{"compound": "calcium cobalt iron oxide (Ca₆Co₃FeO₁₂)", "space_group": "C2", "method": "r²SCAN+U", "elastic stiffness C46 [GPa]": -4.2}
{"compound": "Ca₄MgIr intermetallic", "space_group": "C2/c", "method": "DFT-r2SCAN", "remark": "elastically unstable", "elastic stiffness C11 [GPa]": 46.7, "elastic stiffness C12 [GPa]": 12.6, "elastic stiffness C13 [GPa]": 15.3, "elastic stiffness C22 [GPa]": 41.4, "elastic stiffness C23 [GPa]": 15.6, "elastic stiffness C33 [GPa]": 49.0}
{"compound": "SrCa₂Ga₆ intermetallic", "space_group": "P6/mmm", "method": "DFT-r2SCAN", "elastic stiffness C11 [GPa]": 130, "elastic stiffness C12 [GPa]": 29.8, "elastic stiffness C13 [GPa]": 21.7, "elastic stiffness C33 [GPa]": 69.0, "elastic stiffness C44 [GPa]": 27.6}
{"compound": "C₇H₇N₃O₂S", "space_group": "P1̄", "method": "r²SCAN+rVV10", "elastic stiffness C45 [GPa]": -0.7, "elastic stiffness C46 [GPa]": 1.7, "elastic stiffness C56 [GPa]": 2.9}
{"compound": "ordered Mg₀.₅Zn₁.₅Rh", "space_group": "P2₁/m", "method": "DFT-r2SCAN", "elastic stiffness C46 [GPa]": 8.6}
{"compound": "Ba₇Nb(BO₃)₆", "space_group": "R3̄", "method": "DFT-r2SCAN", "elastic stiffness C11 [GPa]": 92.8, "elastic stiffness C12 [GPa]": 34.8, "elastic stiffness C13 [GPa]": 51.2, "elastic stiffness C33 [GPa]": 133, "elastic stiffness C44 [GPa]": 29.7, "elastic stiffness C14 [GPa]": -2.7}
{"compound": "thulium manganese germanide (TmMnGe)", "space_group": "Pnma", "method": "DFT-r2SCAN", "elastic stiffness C11 [GPa]": 168, "elastic stiffness C12 [GPa]": 59.8, "elastic stiffness C13 [GPa]": 46.1, "elastic stiffness C22 [GPa]": 160, "elastic stiffness C23 [GPa]": 47.7, "elastic stiffness C33 [GPa]": 147}
{"compound": "barium yttrium aluminum selenide (Ba₂YAlSe₅)", "space_group": "P1̄", "method": "r²SCAN+rVV10", "elastic stiffness C24 [GPa]": 0.3, "elastic stiffness C25 [GPa]": -0.9, "elastic stiffness C26 [GPa]": 4.3, "elastic stiffness C34 [GPa]": 0.2, "elastic stiffness C35 [GPa]": -2.9, "elastic stiffness C36 [GPa]": 2.7}
{"compound": "LiCuVO₄ (lithium copper vanadate)", "space_group": "Imma", "method": "DFT-r2SCAN", "elastic stiffness C44 [GPa]": 57.1, "elastic stiffness C55 [GPa]": 45.2, "elastic stiffness C66 [GPa]": 59.0}
{"compound": "thallium magnesium scandium chloride (TlMgScCl₆)", "space_group": "P3̄1c", "method": "r²SCAN+rVV10", "elastic stiffness C11 [GPa]": 48.9, "elastic stiffness C12 [GPa]": 23.4, "elastic stiffness C13 [GPa]": 17.4, "elastic stiffness C33 [GPa]": 19.3, "elastic stiffness C44 [GPa]": 10.4, "elastic stiffness C15 [GPa]": 5.9}
{"compound": "strontium chromium tin oxide (SrCr₂SnO₆)", "space_group": "R3", "method": "r²SCAN+U", "elastic stiffness C15 [GPa]": 7.7}
{"compound": "Y₄Pd₂Ga₅ intermetallic", "space_group": "P2/m", "method": "DFT-r2SCAN", "elastic stiffness C11 [GPa]": 143, "elastic stiffness C12 [GPa]": 56.8, "elastic stiffness C13 [GPa]": 58.9, "elastic stiffness C22 [GPa]": 86.5, "elastic stiffness C23 [GPa]": 65.7, "elastic stiffness C33 [GPa]": 132}
{"compound": "MgNiIn₅ intermetallic", "space_group": "P4/mmm", "method": "DFT-r2SCAN", "remark": "elastically unstable", "elastic stiffness C11 [GPa]": 94.2, "elastic stiffness C12 [GPa]": 37.7, "elastic stiffness C13 [GPa]": 48.6, "elastic stiffness C33 [GPa]": 63.1, "elastic stiffness C44 [GPa]": -7.1, "elastic stiffness C66 [GPa]": 18.6}
{"compound": "C₃H₆ClNO", "space_group": "P2₁/c", "method": "r²SCAN+rVV10", "elastic stiffness C11 [GPa]": 18.4, "elastic stiffness C12 [GPa]": 12.6, "elastic stiffness C13 [GPa]": 8.9, "elastic stiffness C22 [GPa]": 22.9, "elastic stiffness C23 [GPa]": 12.4, "elastic stiffness C33 [GPa]": 36.5}
{"compound": "Cu₂In₂Se₃S", "space_group": "C2", "method": "DFT-r2SCAN", "elastic stiffness C11 [GPa]": 95.4, "elastic stiffness C12 [GPa]": 54.3, "elastic stiffness C13 [GPa]": 42.0, "elastic stiffness C22 [GPa]": 82.6, "elastic stiffness C23 [GPa]": 54.5, "elastic stiffness C33 [GPa]": 97.5}
{"compound": "ScFe2GeC", "space_group": "Cmcm", "method": "DFT-r2SCAN", "elastic stiffness C44 [GPa]": 61.3, "elastic stiffness C55 [GPa]": 96.9, "elastic stiffness C66 [GPa]": 55.2}